Calculated properties

PET-OMat-S (machine-learned potential) predicts that Fe₄Pt₅Ni [P4/mmm] (remark: without LO-TO splitting) has a highest-frequency Γ mode without LO–TO splitting of 291 1/cm.